DFT results

formula	space group	case	theory	calculated highest occupied to lowest unoccupied eigenvalue gap [eV]
HfPtSi (hafnium platinum silicide)	Pnma, #62	point defect Nb_Hf, sublattice concentration 1/8	HSE	0.000